Computed values

Q: What does r2SCAN ΔSCF on r2SCAN+rVV10 geometries give for a surface Ru atom (bonded to 9 Ru, and to N of the adsorbate; 1.2 Å below the adsorbate-free surface's top heavy atom) beside the adsorbed product of the step N2H4 → NHNH2* + H* (N2H4 dissociates at a bond to H) on Ru(0001)-(2×2) with 0.25 ML of O in hcp sites (coverage 0.99 per nm²) (remark: the product may have lower forms)?
A: The EB(Ru 3d5/2) (EF = 0, calibrated to one experimental line) is 279.66 eV, the ruthenium 3d5/2 core-electron binding energy shift (ΔCEBE) from the same level in the substrate is -0.33 eV, the initial-state contribution to the substrate-referenced ruthenium 3d5/2 binding-energy shift is -0.32 eV and the ΔBE_final(Ru 3d5/2) vs. substrate peak is -0.01 eV.

Task: estimate the RPBE ΔSCF on r2SCAN+rVV10 geometries result for a surface Ru atom (bonded to 6 Al and 4 Ru, and to Cl of the adsorbate; 0.1 Å above the adsorbate-free surface's top heavy atom; one of 5 alike) beside reacted TiCl4 (split into Cl3Ti (on Al and Ru) and Cl (on Al and Ru)) on clean (110)-oriented RuAl surface (coverage 1.00 per nm²) (remark: its lab check passed, but had no case like this; its calibration, in a metal, may not carry over; other products may be lower).
Answer: EB(Ru 3d5/2) (EF = 0, calibrated to one experimental line) 278.67 eV

Q: What does HSE06 ΔSCF on r2SCAN+rVV10 geometries give for a Ru atom (in C8H8O2Ru; bonded to 6 C, and to O of the surface) of the adsorbed product of the step Ru(chd)(CO)3 → Ru(chd)(CO)2* + CO (chd = 1,3-cyclohexadiene) on α-cristobalite SiO2(101) with 4.9 single silanols per nm² (coverage 0.61 per nm²) (remark: its lab check passed, but had no case like this; its calibration, in a metal, may not carry over; the product may have lower forms; less sure for a transition metal in a compound)?
A: The Ru 3d5/2 XPS binding energy referred to the vacuum level of the surface before adsorption and calibrated to a single measured peak is 286.34 eV.